r2SCAN predicts that a bcc Mo bicrystal with Sc at its Σ3 (110) twist boundary (substitutional at the most open Mo site, one solute per 0.84 nm²) (remark: this method missed its lab check) has a segregation energy ΔE_seg from a bulk Mo substitutional site (negative if bound) of 0.12 eV.

r2SCAN+rVV10 predicts that an O atom (bonded to C, and to 2 Zn of the surface) of intact adsorbed acetic acid on fluorinated wurtzite ZnO(10-10) slab, 11.9 F per nm² (adsorbed at a surface density of 0.75 × 10¹⁴ per cm²) (remark: the surface is metastable, as it has a lower form) has an interatomic distance between bonded O and C atoms of 1.27 Å, a minimum adsorbate–substrate bond length d(O–Zn) of 2.12 Å, a longest O–Zn(surf) bond length of 2.18 Å and a z − z(top heavy atom of the adsorbate-free surface) of -0.7 Å.

LC-ωPBE-D3(BJ)/SMD//B3LYP-D4 gives the aqueous cleavage of the Ge-O bond of Ge(GeH3)2(OH)-OGeH3 (a cluster model of germanium's native oxide) by acid hydrolysis with H3O⁺ (1 M etchant, 3 more waters treated explicitly, associative channel) (remark: this method missed its lab check) a Gibbs free energy of association of the separated reactants into the reactant complex at 25 °C of 16.5 kJ mol⁻¹, a G(TS1) − G(separated reactants) for Ge–O formation at 25 °C of 36.3 kJ mol⁻¹, a free energy of the adduct intermediate relative to the isolated reactants at 25 °C of 34.7 kJ mol⁻¹, a ΔG(separated reactants → TS2) for Ge–O bond cleavage with transfer of hydrogen at 25 °C of 31.4 kJ mol⁻¹ and a relative Gibbs energy of the post-reaction complex (25 °C, separated reactants as zero) of 22.1 kJ mol⁻¹.

TASK on r2SCAN geometries gives the P6₃mc phase of InN with 2.78% of its indium atoms replaced by silicon (8.9×10²⁰ cm⁻³) (periodic dopants in the neutral charge state, lattice vectors of the r2SCAN-relaxed undoped host, spin-orbit effects omitted) (remark: the same calculation in HSE06 missed its lab check) an E_F − E_VBM of 2.058 eV, an optical band gap widening of 1.636 eV, an electron Drude effective mass of 0.396 m_0 and an unscreened plasma frequency of 1.76 eV.

CCSD(T) with measured sublimation enthalpies and rev-vdW-DF2's formation energy of the solid gives the reaction TiCl4(g) + 2 Si3H8(g) → TiSi2(s) + 2 SiCl2(g) + 4 H2(g) + 2 SiH4(g) an enthalpy of reaction at 298 K of 1.40 eV.

HSE06 gives tetragonal ZrO2:Sr,Nb (P42/nmc, 6.25% Sr and 12.5% Nb relative to all cations) (σ = 0, single SQS configuration, Zr26Nb4Sr2O64) (remark: not checked against measurements; the tetragonal cell is distorted, and is tetragonal only on average) a pseudocubic lattice parameter, shortest axis of 5.094 Å, an intermediate pseudo-cubic cell parameter of 5.120 Å and a longest pseudocubic lattice parameter of 5.339 Å.

LAK on r2SCAN geometries gives a metal with a share of the trapped electrons at an O vacancy holding one H (charge -1; with two electrons trapped on metals) in amorphous Ga-Zn-O with Ga:Zn = 1:2 (remark: such values missed their lab check; a learned potential made the glass; some sites may ionize in a larger cell; some sites include a lasting rearrangement of the glass; most sites are probably less stable than at charge +1) an average magnitude of C_Q(⁷¹Ga) over 18 such Ga sites of 27.1 MHz, a min abs(C_Q) of ⁷¹Ga for 18 sites with Ga as that atom of 15.1 MHz, a highest gallium-71 quadrupolar coupling magnitude C_Q across 18 sites where the atom is gallium of 48.8 MHz and a 1σ spread of the ⁷¹Ga NQCC (C_Q, absolute value) across 18 Ga-occupied sites of 7.7 MHz.

HISS gives the P_C-H_i complex in 4H-silicon carbide (at the k site of the C sublattice, magnetization 0 μB (charge state +2) and 1 μB (charge state +1), metastable geometry in charge state +1) (remark: one charge is never the lowest (negative U); it has rearranged away from the named sites; the pair isn't bound at some charges; such values missed their lab check) a Franck–Condon relaxation energy in charge state +2 after a vertical transition from charge state +1 of 0.58 eV, a Huang–Rhys S of the final charge state +2 after a vertical transition at the geometry of charge state +1 of 10, an effective phonon energy ħΩ in charge state +2, along the +2/+1 configuration coordinate of 52 meV, an effective phonon energy ħΩ in charge state +1, along the +2/+1 configuration coordinate of 51 meV and an emission FWHM at 0 K for hole capture in charge state +1 of 0.43 eV.